DFT results

- the gas-phase dissociation Si(NEtMe)(OMe)3⁺ → Si(NEtMe)(OMe)2⁺ + OCH3: ωB97M-V//ωB97X-D3(BJ) (remark: not checked against measurements) D(0 K) 3.14 eV
- formation of the Cl⁺ fragment ion from gaseous SbCl3(NH3)⁺ by neutral loss of SbCl2(NH3): ωB97M-V//ωB97X-D3(BJ) (remark: not checked against measurements) D(0 K) 7.29 eV